First-principles data

PET-OMAD-S (machine-learned potential) predicts that a neutral vacant tellurium site in HfSiTe (space group P4/nmm) (24-atom cell, μ_i = μ_i(pure element)) (remark: doubtful: it includes the strain energy of another functional's geometry) has a formation energy of 2.92 eV.

MACE-MPA-0+D3(BJ) (machine-learned potential) predicts that a neutral vacant cesium site in Cs2SiAs2 (space group Ibam) (30-atom cell, μ_i = μ_i(pure element)) has a formation energy of 1.43 eV.

PBEsol predicts that a neutral vacant nitrogen site in ZrN (space group P63/mmc) (36-atom host supercell, Zr-rich regime) has a formation energy of -0.25 eV.

SevenNet-0 (machine-learned potential) predicts that a neutral vacant oxygen site (10-fold site) in Hf3ZrO8 (space group I-42m) (24-atom cell, μ_i = μ_i(pure element)) has a formation energy of 6.51 eV.

PBE+D3 predicts that a neutral Sb-on-Bi antisite (site 2 of 4) in Bi2SbTe3 (space group P3m1) (36-atom cell, from the pure elements) (remark: doubtful: it includes the strain energy of another functional's geometry) has a formation energy of 0.19 eV.

PBE gives a neutral niobium-on-tantalum antisite defect in TaNbP2 (space group Imm2) (biaxially strained by -2% in the (001) plane (tetragonal {001}), cell of 36 atoms, relative to the elemental phases) a formation energy of -0.16 eV.

PET-OMat-S+D3(BJ) (machine-learned potential) gives a neutral indium-on-gallium antisite defect in In3GaSe3S (space group P3m1) (32-atom cell, μ_i = μ_i(pure element)) a formation energy of 0.04 eV.

PBEsol predicts that a neutral vacant silicon site in GeSiN2O (space group Cm) (30-atom cell, μ_i = μ_i(pure element)) (remark: doubtful: it includes the strain energy of another functional's geometry) has a formation energy of 12.45 eV.

PBE predicts that a neutral vacant carbon site (next to 4 Si) in GeSi3C3Sn (space group P3m1) (32-atom cell, μ_i = μ_i(pure element)) (remark: doubtful) has a formation energy of -0.90 eV.

PET-OMat-S (machine-learned potential) gives a neutral vacant iron site in FeSbAs (space group Pmn21) (24-atom cell, μ_i = μ_i(pure element)) a formation energy of 1.42 eV.

LDA gives a neutral Al vacancy in C15 CaAl2 (space group Fd-3m) (24-atom cell, Al-rich) a formation energy of 1.51 eV.

PBEsol predicts that a neutral vacant gold site in L12 PdAu3 (32-atom host supercell, Au-rich regime) has a formation energy of 1.16 eV.

LDA gives a neutral vacant sulfur site (site 4 of 5) in Mo4S5Te3 (space group P3m1) (36-atom cell, μ_i = μ_i(pure element)) (remark: doubtful: it includes the strain energy of another functional's geometry) a formation energy of 3.65 eV.

PET-OMat-S (machine-learned potential) gives a neutral vacant phosphorus site in LiFeP (space group P4/nmm) (24-atom cell, μ_i = μ_i(pure element)) a formation energy of 3.95 eV.

SevenNet-l3i5 (machine-learned potential) predicts that a neutral Si-on-C antisite (next to 1 Si and 3 W) in WSiC2 (space group P63mc) (32-atom cell, from the pure elements) has a formation energy of 1.12 eV.

SevenNet-0+D3(BJ) (machine-learned potential) predicts that a neutral La vacancy in La2Si3O9 (space group P63/m) (28-atom cell, from the pure elements) (remark: doubtful) has a formation energy of 15.17 eV.